Compound & System & Theory & Remark & Stable charge across the gap of In0.5Ga0.5As [e] \\
\hline
Ga on Al's site near the interface of Al2O3 on cation-terminated In0.5Ga0.5As(001) & 2.0 Å into the amorphous Al2O3 from interface 2, the lower cation-terminated (001) face of In0.5Ga0.5As against Al2O3, at a site bonded to 4 O & r2SCAN & one site in one model; shallow levels aren't counted; includes a wider rearrangement of the stack & 0.00 \\